Formula  Symmetry  Case  Theory  Remark  Result
amorphous InGaZnO4 of low density (5.53 g/cm³)  -  H atom (of a hydroxyl; nearest O at 0.996 and 1.70 Å; its O has Ga at 1.91 Å (which has 4 O), Zn at 2.01 Å (4 O), In at 2.41 Å (6 O)) at interstitial H (charge +1; as a hydroxyl; nearest metals Zn at 2.4 Å, Ga at 2.5 Å, Ga at 2.5 Å, In at 2.6 Å and In at 3.0 Å)  r²SCAN  such values missed their lab check, which had only other elements; a learned potential made the glass  ²H quadrupole coupling C_Q (eQV_zz/h) 0.199 MHz; asymmetry parameter η of the electric field gradient tensor 0.13
one Cs atom on free-standing graphene with a single C vacancy whose 3 rim atoms are replaced by N  -  -  RPBE on r2SCAN+rVV10 geometries  the same calculation in r2SCAN+rVV10 missed its lab check  Eb at the lowest-energy site, relative to the free atom (positive = bound) 2.78 eV; ETS − E_free atom for penetration through the sheet 7.88 eV; energy at the most stable site relative to an adatom on the pristine sheet -1.68 eV; energy change from an adatom on the pristine sheet to the transition state for crossing the sheet 8.97 eV
amorphous SiO2 (low density)  -  one N2 molecule  r2SCAN+rVV10  not checked against measurements; the glass is a bond-switching model; in some cells one of the path's saddles is unconfirmed, so the barrier may be too low, or the top is approximate, as no saddle converged, or what the saddle joins is unconfirmed, or the barrier is only a lower bound for its path  median permeation barrier over 5 cells (highest point on the lowest-barrier path through the glass, relative to the free gas) -0.08 eV; permeation barrier height ΔE‡ + ΔZPE (highest point of the easiest path through the glass minus the free gas, median of 5 cells) -0.06 eV; migration barrier from the lowest-energy site to the highest saddle point on the most favorable path through the glass, median across 5 simulation cells 0.19 eV; ZPE-corrected Ea for diffusion (energy maximum on the lowest-barrier route through the amorphous solid, relative to the deepest site, median of 5 cells) 0.20 eV
In-Ga-Zn oxide (amorphous, 1:1:2 metal atomic ratio)  -  In atom (neighbours O at 2.08, 2.14, 2.23, 2.26, 2.27 and 2.36 Å; nearest metal Zn at 2.99 Å; 5.22 Å from the defect) at an O vacancy holding one H (charge 0; as H on metal; the missing O was bonded to 1 Ga and 2 Zn; nearest metals Ga at 1.8 Å, Zn at 2.1 Å, Zn at 2.7 Å, Zn at 2.8 Å and Zn at 3.7 Å)  r²SCAN  not checked against measurements; a learned potential made the glass; it may ionize in a larger cell; this method's Ga and In couplings were 30 to 70% too small in two measured radicals; the isotropic part lacks core polarization; this form is never the stable one in HSE06  A_iso(¹¹⁵In) 135 MHz; ¹¹⁵In hyperfine coupling tensor principal component (smallest in magnitude) 133 MHz; principal value of A(¹¹⁵In) with the second-largest magnitude 133 MHz; principal hyperfine parameter Aii of ¹¹⁵In (largest in magnitude) 138 MHz
NH2 adsorbed on the bare (0001) facet of Ti  -  coverage 0.84 per nm², intact  r2SCAN+rVV10  this method missed its lab check; the slab's magnetism is unchecked; the slab's magnetism is probably much exaggerated; at best metastable, as a reacted form is lower in r2SCAN+rVV10  adsorption energy, negative when adsorption is favourable -4.20 eV
Mn at the (10-13)[1-210] symmetric tilt grain boundary in hcp Ru  -  substituting for Ru, 1.5 solute atoms per nm²  r²SCAN  -  min. Mn-Ru interatomic distance, d_min 2.49 Å; Bader partial charge on the Mn solute 0.70 e; expansion normal to the boundary relative to the clean boundary -0.01 Å; manganese solute magnetic moment 3.22 μ_B
copper (Cu)  Fm-3m  (110) cleavage through a layer of substitutional Sn on Cu sites, 2.77 Sn per nm² or 1 per 4 primitive cells of the plane, neutral cell, cut between atomic planes 1.26 Å apart  r²SCAN  not checked against measurements  W_sep(with Sn) − W_sep(pure) per Sn atom for rigid cleavage -1.38 eV; σ_max of the rigid traction–separation curve 18.7 GPa; relative change in peak traction with respect to the pure crystal -17.5 %
cubic yttrium oxide  Ia-3  nitrogen dopant on an oxygen site (N(O)), charge 0, spin 1/2, about C1 symmetry, nucleus: N with 4 Y at 2.29 to 2.42 Å, part of the defect and with the most spin  r2SCAN on HSE06 geometries  in a test radical the isotropic part was over 25% off the all-electron value  isotropic hyperfine parameter A_iso of ¹⁴N 35.7 MHz; dipolar hyperfine coupling T of ¹⁴N (A∥ = A_iso + 2T) 35.9 MHz